Simulation summary

compound	system	functional	remark	result
the reaction N2O* → NO* + N* on Rh(111)	-	RPBE//rev-vdW-DF2	not checked against measurements	reaction energy (each species adsorbed separately) -1.74 eV
the reaction Ta(N(CH3)2)4(NH)* → Ta(N(CH3)2)3(NH)* + N(CH3)2* on N-terminated ε-TaN(10-11)	-	rev-vdW-DF2	this method puts whole depositions too far uphill	reaction energy (each species adsorbed separately) -2.09 eV
Zn(N(CH3)2)* → Zn* + N(CH3)2* on the W(110) surface	-	RPBE//rev-vdW-DF2	this method puts whole depositions too far uphill	reaction energy (each species adsorbed separately) -0.38 eV
the reaction CH3C(CH2)CH3* → CH3C(CH2)CH2* + H* on Al/Ni-terminated NiAl(110)	-	optB88-vdW//rev-vdW-DF2	not checked against measurements	reaction energy (each species adsorbed separately) 0.32 eV
CNC(CH2)NC(ads) → CH2CNC(ads) + CN(ads) on O-covered Ru(0001), initial O coverage 9.8 atoms nm⁻²	1.02 nm² surface supercell	r2SCAN+rVV10//rev-vdW-DF2	not checked against measurements	reaction energy (each species adsorbed separately) 0.78 eV
amorphous MoO3 with an OH density of 4.1 nm⁻², as a model of native Mo oxide	reaction [C2H5O]* + MoCl5 → Cl* + [C2H5O]MoCl4 at a full inhibitor layer of ethanol (bound by EtOH + OH* → C2H5O* + H2O; 3.4 per nm²), 1.46 nm² surface unit cell	optB88-vdW//r2SCAN+rVV10	not checked against measurements; in the adsorbed product the ligand only bridges to the surface; one patch of a glass that a learned potential made	reaction energy (from the separated reactants to the adsorbed products) -1.13 eV
reaction Co(CH3N(CH3)CH2CHN(CH3)CH3)Cl* → Co(CH3N(CH3)CH2CHN(CH3)CH3)* + Cl* on Co(0001)	-	optB88-vdW//rev-vdW-DF2	this method puts whole depositions too far uphill	reaction energy (each species adsorbed separately) -0.19 eV
a-SiO2 with a free-OH surface coverage of 1.4 groups/nm²	etch step (*O)3SiF + HF(g) + HF(g) → (*O)2SiF2 + *OH + HF(g) (HF breaking the Si-O back bond, with a second HF as the proton's relay), fourfold-coordinated Si, initially 1.58 Å from F and 1.63/1.63/1.65 Å from its O neighbors, 1.65 Å bond dissociates, 1.45 nm² simulation cell	RPBE//r2SCAN+rVV10	not checked against measurements; one patch of a glass that a learned potential made; one site of one small amorphous model; the surface is metastable, as it has a lower form	reaction energy (from the separated reactants to the separated products, at the best site found) -1.53 eV
surface step cyclo[CH(SiCl2)CHCHCHCH]* → (Cp)* + SiCl2* on the Si-terminated C54-TiSi2(111) surface	-	rev-vdW-DF2	not checked against measurements; the surface itself rearranges	reaction energy (each species adsorbed separately) -0.09 eV
amorphous TiO2 with 4.1 OH/nm²	reaction HfI4 → HfI3* + I*, 1.46 nm² surface unit cell	optB88-vdW//r2SCAN+rVV10	not checked against measurements; one patch of a glass that a learned potential made; other bonds change too	reaction energy (from the separated reactants to the adsorbed products) -1.57 eV
disordered RuO2 layer on Ru(0001), with 3.8 OH per nm² (a model of ruthenium's native oxide)	reaction OH* + BuSH → SBu* + H2O (BuSH = butanethiol), 1.57 nm² surface unit cell	optB88-vdW//r2SCAN+rVV10	not checked against measurements; its electronic state is in doubt; one patch of a glass that a learned potential made	reaction energy (from the separated reactants to the adsorbed products) -1.95 eV
Pt (111), bare	reaction Mo(cht)(CO)3 → C10H7MoO3* + H* (by C-H scission; Mo(cht)(CO)3 = tricarbonyl(cycloheptatriene)molybdenum), 1.07 nm² surface unit cell	r2SCAN+rVV10	not checked against measurements; its electronic state is in doubt	reaction energy (from the separated reactants to the adsorbed products) -3.84 eV
clean Si(001)-(2×1) capped with a single atomic layer of Ge	reaction In (second layer) + Ge (top layer) → In (top layer) + Ge (second layer) (direct exchange between the top two layers; the two bonded atoms swap places directly, with no adatom or vacancy to help), surface cell area 2.36 nm²	rev-vdW-DF2//r2SCAN+rVV10	not checked against measurements	reaction energy -0.65 eV
model native oxide of W: a-WO3, 4.1 OH nm⁻²	reaction O-H* + Mo(NtBu)2(NMe2)2 → O-Mo(NtBu)2(NMe2)* + HNMe2 (Mo(NtBu)2(NMe2)2 = bis(tert-butylimido)bis(dimethylamido)molybdenum), 1.46 nm² surface unit cell	optB88-vdW//r2SCAN+rVV10	not checked against measurements; a structure isn't fully relaxed; one patch of a glass that a learned potential made; other bonds change too; the product isn't quite the equation's	reaction energy (from the separated reactants to the adsorbed products) -3.25 eV
hydroxylated monoclinic HfO2(-111) with 2.3 terminal and 2.3 bridging OH/nm²	reaction O-H* + O-Hf(MeCp)2(OMe)* → (O)2Hf(MeCp)2* + MeOH (later ligand exchange; following O-H* + Hf(MeCp)2Me(OMe) → O-Hf(MeCp)2(OMe)* + CH4; the grafted Hf is bonded to one O of the surface), surface cell area 1.31 nm²	rev-vdW-DF2//r2SCAN+rVV10	not checked against measurements	reaction energy (to the separated products, at the best site found) 1.50 eV
β-Si3N4(0001) with surface group densities of 6.0 nm⁻² (OH) and 6.0 nm⁻² (NH)	reaction O-H* + Hf(MeCp)2Me2 → O-Hf(MeCp)Me2* + MeCpH (Hf(MeCp)2Me2 = dimethylbis(methylcyclopentadienyl)hafnium), 1.50 nm² surface unit cell	r2SCAN+rVV10	not checked against measurements; the slab has a lower form	reaction energy (from the separated reactants to the adsorbed products) -0.84 eV; reaction energy (from the separated reactants to the separated products) -0.35 eV; desorption energy of the gaseous product 0.50 eV
CHNH* dissociation into CH* and NH* on the N/Ti-terminated TiN(100) surface	-	r2SCAN+rVV10//rev-vdW-DF2	not checked against measurements	reaction energy (each species adsorbed separately) 1.07 eV
Cu2O(100) with 5.6 bridging OH per nm² (a model of copper's native oxide)	reaction RuO4 → RuO3* + O*, 1.43 nm² cell	rev-vdW-DF2//r2SCAN+rVV10	not checked against measurements; its electronic state is in doubt	reaction energy (from the separated reactants to the adsorbed products) -0.47 eV
the reaction Al(CH3)ClI* → Al(CH3)Cl* + I* on Al/Sc-terminated Al3Sc(111)	-	optB88-vdW//rev-vdW-DF2	this method puts whole depositions too far uphill	reaction energy (each species adsorbed separately) -0.13 eV
hydroxylated monoclinic ZrO2(001) with 7.5 bridging OH/nm²	reaction O-H* + O-Hf(NMe2)3* → (O)2Hf(NMe2)2* + HNMe2 (later ligand exchange; following O-H* + Hf(NMe2)4 → O-Hf(NMe2)3* + HNMe2; the grafted Hf is bonded to two O and one OH of the surface), surface cell area 1.07 nm²	ωB97M-V//r2SCAN+rVV10	not checked against measurements	reaction energy (to the separated products, at the best site found) 0.67 eV
conversion of surface-bound MoOF4 and AlH2 into surface-bound MoOF3 and AlH2F on Mo(110)	-	rev-vdW-DF2	this method puts whole depositions too far uphill	reaction energy (each species adsorbed separately) -1.40 eV
AlBrI2(ads) → AlBrI(ads) + I(ads) on Al-terminated Al3Ta(110)	-	rev-vdW-DF2	this method puts whole depositions too far uphill	reaction energy (each species adsorbed separately) 0.29 eV
Cu (111), bare	reaction RuO4 → RuO4* (between the inhibitors) at a full inhibitor layer of butylamine (bound by BuNH2 → C4H10N* + ½ H2; 6.1 per nm²), 1.48 nm² surface unit cell	r2SCAN+rVV10	not checked against measurements	reaction energy (from the separated reactants to the adsorbed products) -2.57 eV
formation of Mo(NH)* and H2O* from Mo(H2O)(NH)* on the Mo/N-terminated (001) facet of β-phase Mo2N	-	rev-vdW-DF2	this method puts whole depositions too far uphill; the program warned about an electronic state	reaction energy (each species adsorbed separately) 0.31 eV
SiCl2I_ad → SiCl2_ad + I_ad on RhSi(011) (MnP-type, Si-terminated, axes b < a < c)	-	optB88-vdW//rev-vdW-DF2	not checked against measurements	reaction energy (each species adsorbed separately) -0.51 eV
the reaction SiClI3* → SiI3* + Cl* on Si-terminated ZrSi2(021) (axes c < a < b)	-	optB88-vdW//rev-vdW-DF2	not checked against measurements	reaction energy (each species adsorbed separately) -1.55 eV
glassy Si2N2O	reaction Si-N + HF → Si-F + H-N of one molecule with one Si-N bond, cleavage of one 1.73 Å bond selected for a low-lying TS, attacked Si coordinated to 3 O and 1 N, departing N to 3 Si at 116° and 123° relative to the cleaved bond	r2SCAN on r2SCAN+rVV10 geometries	the same calculation in r2SCAN+rVV10 missed its lab check on reaction energies; a learned potential made the glass; the attacked bond doesn't fully break	reaction energy (from the free gas and the empty glass, negative if favourable) -0.32 eV
C2H2(ads) → CHC(ads) + H(ads) on Si-terminated Mo5Si3(110)	-	optB88-vdW//rev-vdW-DF2	not checked against measurements	reaction energy (each species adsorbed separately) 0.48 eV
elementary step AlHI2* → AlI2* + H* at the Al/Ir-terminated (110) surface of IrAl	-	optB88-vdW//rev-vdW-DF2	this method puts whole depositions too far uphill; a bond is so stretched that an adsorbate may be little more than its pieces	reaction energy (each species adsorbed separately) -0.06 eV
elementary step HCN* → CH* + N* at the Al/Co-terminated (110) surface of CoAl	-	rev-vdW-DF2	not checked against measurements	reaction energy (each species adsorbed separately) 0.00 eV
glassy La2O3	reaction La-O + HF → La-F + H-O of one molecule with one La-O bond, attack on the La of an LaO6 unit at one 2.36 Å bond chosen for a low saddle point, leaving O shared by 3 La at 106° and 106° to that bond	PBE0-D3(BJ) on r2SCAN+rVV10 geometries	the same calculation in r2SCAN+rVV10 missed its lab check on reaction energies; a learned potential made the glass; other bonds change too; the search is unsure in glasses with a metal; the molecule falls apart with no barrier; the attacked bond doesn't fully break	reaction energy (from the free gas and the empty glass, negative if favourable) -2.44 eV
SiH2CH3* dissociation to CH3* + SiH2* on Mo3Si(110)-Si	-	r2SCAN+rVV10//rev-vdW-DF2	not checked against measurements	reaction energy (each species adsorbed separately) 0.34 eV